Computed values

## N diffusion along the Σ5(210)[001] STGB in fcc Rh
PBEsol results
remark: the same calculation in r2SCAN missed its lab check
Em(N_i) along [001]: 0.84 eV
Em(N_i) along [12̄0]: 1.06 eV